First-principles data

Formula  Symmetry  Theory  Remark  Magnetic moment [μB per atom]
Ta5Ga3N  P6_3/mcm, hexagonal  r2SCAN meta-GGA  -  0.0
Zr4V4Ni3Ru  Pm, monoclinic  r2SCAN meta-GGA  the magnetic order is undecided  0.2
RuZn8Si7Sb16  I-4  HSEsol  -  0.0
cubic BAs  -  r2SCAN+rVV10  -  0.0
Zn4Cr3P8O28Te  P1, triclinic  r2SCAN+U  the magnetic order is undecided  0.1
Sr2NiMoO6  I4/m, tetragonal  PBE0  -  0.0
Li7O2Br2Cl  I4/mmm, tetragonal  r2SCAN meta-GGA  -  0.0
Bi4O4Se3  Amm2, orthorhombic  r2SCAN+rVV10  -  0.0
Ca7Zr8Ge(BO3)16  R3, rhombohedral  r2SCAN meta-GGA  -  0.0
Hf24ZrSi7O64  P-42m, tetragonal  r2SCAN meta-GGA  -  0.0
CsCdAuS2  Cmme, orthorhombic  r2SCANh  -  0.0
antiperovskite Sc3InN  -  revTPSS  -  0.0
Fe2NiB  I-4, tetragonal  r2SCAN meta-GGA  -  1.4
VCd16Sn15As24P8  P1, triclinic  r2SCAN+rVV10  the magnetic order is undecided  0.0
CoAs2O6  P-31m, trigonal  r2SCANh  -  0.0
Ag2HgGeSe2S2  Pc, monoclinic  r2SCAN meta-GGA  -  0.0